Simulation summary

formula	symmetry	system	method	computed electronic band gap [eV]
S2 Se2 Sn1 Zr1	Pm	+3.6% biaxial strain in the (100) plane, other dimensions held	DFT-HSE06	0.37